First-principles data

| formula | symmetry | system | method | remark | γ$_{surf}$ [J/m²] | experimental value |
|---|---|---|---|---|---|---|
| hexagonal TiNb$_2$MoN$_4$ | P$\bar{6}$m2 | (11$\bar{2}$0) face, slab thickness = 4.4 Å | PET-MAD-S 1.6 (machine-learned potential) | - | 2.77 | - |
| ZrTiN2 | R-3m | (11-20) surface, 9.3 Å film | PET-MAD-S 1.6 (machine-learned potential) | - | 2.87 | - |
| cubic In | Im$\bar{3}$m | (111) face, slab thickness = 7.7 Å | r²SCAN | doubtful: it includes the strain energy of another functional's geometry | 0.33 | In (I4/mmm): mean surface energy 0.674 J/m² (high temperature, near melting point) |
| tetragonal WCrN$_2$ | I4mm | (110) face, slab thickness = 7.8 Å | GGA-PBE | doubtful | 1.42 | - |
| W2Ta | P-3m1 | (10-10) surface, 15.8 Å film | GGA-PBE | - | 3.40 | - |
| Cd2SeTe | R3m | (11-20) surface, 8.9 Å film | GGA-PBEsol | - | 0.27 | - |
| rock-salt TiN | - | (001) face, slab thickness = 12.8 Å | AM05 | doubtful: it includes the strain energy of another functional's geometry | 1.51 | - |
| trigonal Al$_2$AsSb | P3m1 | (11$\bar{2}$0) face, slab thickness = 8.4 Å | GGA-PBEsol | - | 0.56 | - |
| cubic CaB$_6$ | Pm$\bar{3}$m | (110) face, slab thickness = 14.7 Å | r²SCAN | - | 3.14 | - |
| monoclinic Mo$_6$C$_5$ | C2/m | (110) face, slab thickness = 4.4 Å | SevenNet-l3i5 (machine-learned potential) | - | 1.76 | - |
| orthorhombic TiNbGe$_4$ | Amm2 | (010) face, slab thickness = 9.3 Å | r²SCAN | doubtful: it includes the strain energy of another functional's geometry | 1.43 | - |
| L12 AuPd$_3$ | - | (111) face, slab thickness = 11.3 Å | PET-OMat-S (machine-learned potential) | - | 1.20 | - |
| ThPd | Pnma | (001) surface, 11.6 Å film | PET-MAD-S 1.6 (machine-learned potential) | - | 1.42 | - |
| monoclinic TiNbGe$_2$Si$_2$ | C2 | (100) face, slab thickness = 8.5 Å | MACE-MPA-0 (machine-learned potential) | - | 1.66 | - |
| Li2PdH4 | I4/mmm | (101) surface, 14.7 Å film | DFT-LDA | - | 0.33 | - |
| orthorhombic Ru$_2$Rh | Cmcm | (001) face, slab thickness = 10.7 Å | PET-OMat-S (machine-learned potential) | - | 2.48 | - |